a-InGaZnO<sub>4</sub> cooled at a rate of 3 × 10¹² K/s, O atom (bonded to 1 In and 2 Ga; 2.52 Å from the defect) at an O vacancy holding two H (charge +2; as one H on metal and a hydroxyl; the missing O was bonded to 2 In and 1 Ga; nearest metals Ga at 1.9 Å, In at 2.0 Å, In at 2.3 Å, Ga at 3.3 Å and Zn at 3.6 Å) by r2SCAN meta-GGA (remark: such values missed their lab check; a learned potential made the glass) → ¹⁷O C_Q 5.47 MHz, quadrupolar asymmetry parameter η<sub>Q</sub> 0.47
a-InGaZnO (In:Ga:Zn = 1:3:2), O atom (bonded to 1 In, 1 Ga and 1 Zn at 1.84 to 2.13 Å), quenched, defect-free, sample ID 1 by LAK on r²SCAN geometries (remark: such values missed their lab check; a learned potential made the glass) → ¹⁷O C_Q 3.15 MHz